Calculated properties

Crystal	Space group	Case	Theory	V/N [Å^3/atom]
Sc5GeS4	I4/m	-	DFT-r2SCAN	18.4
Rh3Pr2Ge	R-3m	-	DFT-r2SCAN	18.8
TaHfSe4	C2/m	-	vdW-DF-cx	22.6
Co2MgB2	I4/mmm	without spin polarization	DFT-r2SCAN	9.6
Ba2Ge2Se5	Pnma	-	DFT-r2SCAN	30.3
LaHo2Si4	Immm	-	DFT-r2SCAN	21.3
SnRh2Tb	I4/mmm	-	DFT-r2SCAN	18.1
Al15RhTi8O40	Cm	-	DFT-r2SCAN	10.2
InAg6Sb	Pmm2	-	DFT-PBEsol	18.2
ZrBi8Si7O28	Cm	-	r2SCANh	14.1
CaLiN	P42/mmc	-	DFT-HSE06	15.2
RhAgS2	P21/m	-	r2SCANh	19.2
CoDy3O6	Cmc21	-	DFT-r2SCAN	13.2
ordered Cd0.75Zn0.25O	Pmn21	-	HSEsol	14.6
SnTiS3	Pnma	-	r2SCAN+rVV10	21.5
Al2GeTe	I-42d	-	DFT-r2SCAN	26.7